Task: estimate the DFT-PBEsol result for La₂MgS₂Si₂ (space group R3̄m).
Answer: net magnetic moment μ 0.00 μ_B/atom

Task: estimate the DD-r2SCANH with spin-orbit coupling result for BaZrCl6 (space group R-3).
Answer: calculated band gap 6.50 eV

Task: estimate the DFT-r2SCAN result for Be₅Cu₅Pd₂ (space group P3̄m1).
Answer: plasma frequency anisotropy ω_p,mid/ω_p,max along the principal axes 1, flat-surface solar absorptance 16 %, visible light transmission (VLT) at 10 nm film thickness 51 %, negative of the ratio of the real to the imaginary part of the permittivity at 532 nm 1.74, reflectivity at 532 nm 73 % and absolute reflectance anisotropy between polarizations at 532 nm 4 points

Q: What does r2SCAN+U give for KO₁₀Ti₂TlV₂ (space group Pna2₁) (temperature: 300)?
A: The Γ_4ph/Γ_total of heat-carrying phonons at 300 K (r2SCAN+U, BTE) is 13.7 % and the r2SCAN+U BTE phonon MFP at 50% thermal conductivity accumulation at 300 K is 2.6 nm.

Q: What does r2SCAN+U give for AgNi₂O₁₂Pb₂V₃ (space group I4₁/acd)?
A: The atomic volume is 12.8 Å3/atom.

Task: estimate the Boltzmann transport with scattering in proportion to the density of states (r2SCAN's bands fitted to HSE06's, with spin-orbit coupling) result for Ca2La3GeAs2N (space group Cmcm) (temperature: 300, bands: hse06).
Answer: S (undoped, T = 300 K, τ⁻¹ ∝ DOS) 1 μV K⁻¹

Task: estimate the DFT-r2SCAN result for O₁₂Sr₄Ta₃Ti (space group Im3̄m).
Answer: theoretical density 7.32 g cm⁻³, ΔE vs. competing phases 36 meV per atom, crystal binding energy relative to isolated atoms 6.73 eV/atom and DOS(E_F) 0.22 per eV per atom

Task: estimate the r2SCAN+rVV10 result for S₅SeTi₃ (space group Pmn2₁).
Answer: incompressibility 51 GPa

Task: estimate the r2SCAN+rVV10 result for palladium diphosphide (space group C2/c).
Answer: atomic volume 16.7 Å3/atom

Q: What does HSEsol give for AsBeGaTe (space group P3m1)?
A: The net magnetic moment μ is 0.00 μ_B/atom.

Q: What does DFT-r2SCAN give for As₂CdGe₃P₄Zn₂(010) surface (space group Fdd2)?
A: The surface energy per unit area is 0.74 J/m2.

Task: estimate the r2SCANh result for trirutile-type LiMoNbO₆.
Answer: atomic volume 11.1 Å3/atom

Q: What does DFT-r2SCAN give for HfN₂Sc (space group R3̄m)?
A: The shear modulus of elasticity is 186 GPa and the modulus of elasticity in tension is 444 GPa.

Q: What does DFT-r2SCAN give for In₃Ir₄Sb₃Te₆ (space group R3)?
A: The shear modulus of elasticity is 52 GPa and the modulus of elasticity in tension is 131 GPa.

Q: What does r2SCAN, for the best-conducting or the mean polarisation give for Al₂MgN₉Zr₆ (space group R3m)?
A: The lowest plasmon resonance energy (max-conductivity or avg. polarization) is 2.51 eV.

Q: What does DFT-HSE06 give for titanium nitride fluoride (space group P4/nmm)?
A: The calculated min. direct gap is 2.24 eV.